DFT results

With r2SCAN+rVV10, averaged at 300 K, we obtain for Ag5VS4Cl2 [Amm2] an avg. m_h* of 0.71 mₑ. Calculations on B1 dysprosium monoarsenide with DFT-r2SCAN (remark: 4f levels left out) yield a calculated energy gap of 0.00 eV. With r2SCAN, from the optical spectrum, we obtain for K1 Nb2 O6 Sr1 [P4/mmm] a Drude plasma frequency of 3.73 eV. Calculations on As1 Ga3 Se2 [P3m1] with DFT-r2SCAN yield an electronic part of the relative permittivity at the r²SCAN level of 8.10. Calculations on dipotassium cyanamide [Cmc21] with DFT-r2SCAN yield an average volume per atom of 19.4 Å³ per atom. Calculations on KBr3 [Pnnm] with r2SCAN+rVV10 yield a ΔH_f of -1.00 eV per atom. Calculations on orthorhombic perovskite sodium magnesium hydride with DFT-HSE06 yield a calculated minimum direct band gap of 4.58 eV. With DFT-r2SCAN, we obtain for sodium aluminum tetrafluoride [Cmcm] a ΔH_f of -3.61 eV per atom.